Simulation summary

DFT-r2SCAN predicts that Sc5RuCu4 in P4/mmm has a real part of the relative permittivity at 633 nm of -0.98 and an ε_2 at 633 nm of 9.8.
r²SCAN+rVV10 gives K2AgInCl6 in P2_1/c a computed E_g of 2.2 eV.
DFT-r2SCAN predicts that Mg3In2Al in Cmmm has an In 5s PDOS at E_F (states/eV/In atom) of 0.089, an In 5p PDOS at E_F (states/eV/In atom) of 0.43 and an Al 3p PDOS at E_F (states/eV/Al atom) of 0.41.
DFT-r2SCAN predicts that Be2Sn2AsP3 in C2 has a V_zz(Be) of 0.108 ×10²¹ V/m², a beryllium electric field gradient (EFG) asymmetry parameter of 0.65, a magnitude of C_Q(Be) of 0.138 MHz, a highest zero-field quadrupole resonance frequency of the Be nuclei of 0.074 MHz, a V_zz(Sn) of 1.44 ×10²¹ V/m² and a tin electric field gradient (EFG) asymmetry parameter of 0.83.